formula  system  theory  remark  tungsten 4f7/2 electron binding energy below the Fermi level after calibration against a single experimental peak [eV]  W 4f7/2 CLS relative to the substrate component [eV]
bare W(110) surface  surface W atom (bonded to 10 W, and to 3 C of the adsorbate; 0.1 Å above the adsorbate-free surface's top heavy atom) beside intact adsorbed aniline, coverage 0.88 per nm²  PBEsol ΔSCF on r2SCAN+rVV10 geometries  its lab check passed, but had no case like this  31.22  -0.17